Simulation summary

According to a mean-field microkinetic model on r2SCAN+rVV10//rev-vdW-DF2 (worse than guessing on published processes), thermal (plasma-free) ALD of Mo on Mo(110), Mo(C6H6)2 + HCHO chemistry (doses: 10 Pa for 2 s then 100 Pa for 10 s, with 5 s purges) (remark: this model missed its lab check; the model has no sink for the precursor's carbon, so any that stays limits growth; saturation is unsure, as dense layers rebuild the surface; no growth of Mo, with solid MoC favoured; that may be false, as this functional puts deposition too far uphill) has a net Mo growth per cycle (100 °C) of 0.00 atoms/nm².